Computed values

Compound, Space group, Theory, Result
Ta3Be2Si, Cmcm, LDA, density 12.39 g/cc; signed distance to the hull of all other phases (positive above) -5 meV per atom; electronic density of states at the Fermi level N(E_F) 0.33 per eV per atom
SmOCl, P4/nmm, r²SCAN, density 6.26 g/cc; signed distance to the hull of all other phases (positive above) -171 meV per atom
hexagonal Nb2Si, "P6222, no. 180", r²SCAN, density 7.26 g/cc; signed distance to the hull of all other phases (positive above) 28 meV per atom; E_coh per atom 6.47 eV/atom; electronic density of states at the Fermi level N(E_F) 0.63 per eV per atom
monoclinic SrCa2N2, "C2/m, no. 12", r²SCAN, density 3.46 g/cc; signed distance to the hull of all other phases (positive above) 32 meV per atom; E_coh per atom 3.94 eV/atom